DFT results

ordered W0.5Mo0.5STe [#156], biaxial ε∥ = -0.75%, (0001) plane by PBE+D3(BJ) -> out-of-plane strain normal to (0001) 0.284 %
Sn3Si7 [R3m], -2.4% biaxial strain in the (0001) plane by r²SCAN -> out-of-plane strain normal to (0001) 1.052 %